Crystal, Symmetry, System, Theory, Mean density of states in a window of roughly ±0.4 eV centred on E_F [states/eV per atom]
Ta7Mo, P2/m, "neutral Mo(Ta) (site 2 of 4), cell size N_atoms = 32", HSE12s, 0.966